When the band of the O-H stretch of weakly hydrogen-bonded OH bonded to Si (the higher in wavenumber of 2 such; 2 modes per cell) at the reacting site before the step O-SiMe3* + SiCl4 → O-SiCl3* + SiMe3Cl (earlier: SiMe3(NMe2) binds at O-H and loses NMe2 as HNMe2) on α-cristobalite SiO2(101) with a single-silanol density of 4.9 nm⁻² (1.6 nm² cell) is calculated with r²SCAN+rVV10 (remark: not checked against measurements), the IR band intensity per simulation cell (electric field along the surface normal) is 2.1 km/mol.